DFT results

## vaterite calcium carbonate (Ama2 model)
r²SCAN results
energy of formation: -2.39 eV per atom
lab value: CaCO3 (marble (calcite), R-3c): formation enthalpy -1207 kJ/mol, or -2.502 eV/atom (298 K)

## La3Cu3Bi4 (I-43d)
r2SCAN+rVV10 results
energy of formation: -0.78 eV per atom

## I2 S3 Tl8 (C2/m)
r2SCAN+rVV10 results
energy of formation: -0.44 eV per atom

## Br3 La2 O1 (C2/m)
r2SCAN+rVV10 results
energy of formation: -2.68 eV per atom

## Au2 Ba8 Pt1 (C2/m)
r²SCAN results
energy of formation: -0.50 eV per atom

## Au4 Sc3 Zn2 (Amm2)
r²SCAN results
energy of formation: -0.71 eV per atom

## Cu1 Ga4 Ir1 (I4_1/amd)
r²SCAN results
energy of formation: -0.27 eV per atom

## Mn4 Sn1 Ti1 (F-43m)
r²SCAN results
energy of formation: -0.03 eV per atom

## Ba1 Cu1 Mg1 (P-62m)
r²SCAN results
energy of formation: 0.01 eV per atom

## F12 Rb6 Tc1 (P-1)
r²SCAN results
energy of formation: -2.56 eV per atom

## Na3PS3 (P213)
r²SCAN results
energy of formation: -1.03 eV per atom

## C16H30N4O2S2 (P-1)
r2SCAN+rVV10 results
energy of formation: -0.21 eV per atom

## Cu1 O8 P2 Pb2 (C2/m)
r²SCAN results
energy of formation: -1.94 eV per atom

## CuIn2Se3I (Cm)
r2SCAN+rVV10 results
energy of formation: -0.57 eV per atom

## H5 Na7 O1 (Cmcm)
r²SCAN results
energy of formation: -0.50 eV per atom

## Al1 Er1 Pt1 (Pnma)
r²SCAN results
energy of formation: -1.28 eV per atom